DFT results

orthorhombic Ag2PdSe (Cmcm, #63); DFT (PBEsol); DOS near E_F (about ±0.2 eV): 0.146 states/eV per atom
orthorhombic LaMoN3 (Ama2, #40); GW (G0W0@r²SCAN); calculated energy band gap: 1.7 eV
orthorhombic C2CuN3 (Cmcm, #63), [001], [100] shear strain component = +2.4%; DD-RSH-CAM; calculated minimum vertical band gap: 4.907 eV; median optical transition energy E_med: 8.483 eV
monoclinic FeLaO6PbSn (Pc, #7); PBEsol+DMFT (remark: not the ground state); calculated energy band gap: 3.9 eV
BaSr3O3 (Imm2); PBE0; calculated minimum vertical band gap: 1.228 eV
Ni2In (Cmcm), +1.5% uniaxial strain along [100]; MS2; DOS near E_F (about ±0.2 eV): 0.751 states/eV per atom
monoclinic IrTi4Zr (C2/m, #12), +0.75% isotropic strain within the (001) plane; DFT (PBEsol); atomic volume: 17 Å³ per atom
tetragonal Cu2Ga5Ti (I4/mmm, #139); DFT (r2SCAN); unit-cell parameter a: 3.834 Å; lattice parameter c: 15.62 Å; calculated density: 7.575 g/cm3; mean distance to the closest neighbouring atom: 2.618 Å; shortest Cu–X distance (X in the first shell): 2.588 Å; maximum first-shell Cu–neighbour separation r_max: 2.713 Å
Ga2SiSe (I-42d), +1.5% shear strain between [100] and [001]; hybrid DFT (HSE06); calculated minimum vertical band gap: 1.865 eV; median optical transition energy E_med: 4.596 eV; ΔE vs. the undeformed cell: 0.916 meV/atom; stress in shear: 0.711 GPa
monoclinic C2H6Zn (P21/c, #14), external pressure of 2 GPa; r²SCAN+D4 (remark: doubtful); hole eff. mass (directional harmonic avg.): 1.841 m₀
trigonal ordered In0.5Al0.5BN2 (P3m1, #156); hybrid DFT (HSE06); unit-cell parameter a: 2.928 Å; lattice parameter c: 9.874 Å; calculated density: 4.971 g/cm3; mean distance to the closest neighbouring atom: 1.682 Å
monoclinic SSnTe (P2/m, #10); RPA@r²SCAN; E_f: -0.3 eV/atom
tetragonal BrCdCl2Rb (P4/mmm, #123), uniaxially strained by +1% along [001]; hybrid DFT (HSE06); mean transverse normal strain: -0.223 %
trigonal Al2C2NbZr3 (P3m1, #156), -1% isotropic strain within the (0001) plane; PET-OMat-S (machine-learned potential); atomic volume: 16 Å³ per atom
monoclinic Co5Fe2Ni3 (C2/m, #12); MACE-MPA-0 (machine-learned potential); Voigt–Reuss–Hill shear modulus: 89.44 GPa; Young's modulus E in the Hill approximation: 230.8 GPa; VRH Poisson's ratio: 0.290; aggregate compressional wave velocity V_P: 5.911 km s⁻¹; speed of sound (shear waves, polycrystal): 3.214 km s⁻¹; Debye temperature from elastic constants: 477.5 K
Hf5ZrSn2Ge (Amm2), +1.2% uniaxial strain along [010]; DFT (PBEsol); atomic volume: 21 Å³ per atom